Calculated properties

MgCdZn2SeS3 (space group #8) was studied in DFT (PBEsol), where its relative permittivity εr (electronic contribution, averaged over directions) equals 5.861 and its polarization-averaged long-wavelength refractive index equals 2.421.